Simulation summary

According to vdW-DF2, EtNH2 adsorbed on bare cubic TaN(100), distorted (coverage 0.65 per nm², intact) (remark: the same calculation in r2SCAN+rVV10 missed its lab check; the thin slab distorts; the surface is metastable, as it has a lower form) has a binding energy to the surface (negative if bound) of -1.35 eV.

According to r2SCAN+rVV10, the 8-cation-layer α-Al2O3(01-12) slab (corundum, R-3c) in vacuum (Miller indices referred to a 4.8 × 4.8 × 13.0 Å cell, 1 HCl adsorbed per 24 Å² surface cell on each side) (remark: not checked against measurements) has an average cation Bader charge in cation layer 1 from the surface (averaged over both surfaces) of 2.51 e, an average cation Bader charge in cation layer 2 from the surface (averaged over both surfaces) of 2.52 e, an average cation Bader charge in cation layer 3 from the surface (averaged over both surfaces) of 2.52 e and an average cation Bader charge in cation layer 4 from the surface (averaged over both surfaces) of 2.52 e.

According to rev-vdW-DF2, the reaction CH3CH(CH3)CH3* → CH3C(CH3)CH3* + H* on Ru/Si-terminated CsCl-type RuSi(110) has a C–H distance in the transition state, breaking bond of 1.80 Å, a modulus of the imaginary harmonic frequency of the transition structure on a rigid slab of 397 cm⁻¹, a q_ads(TS), net Bader charge of -0.16 e and a ZPE difference between transition state and initial state of -0.13 eV.

At the r2SCAN-D4//ωB97X-D3(BJ) level, gaseous WCl2(OH) (name: dichloro(hydroxo)tungsten) (remark: not checked against measurements; a ground state's spin is unsure) shows an ionization energy (adiabatic) of 7.54 eV, an EA (adiabatic) of 1.14 eV and a vertical detachment energy of the anion of 1.24 eV.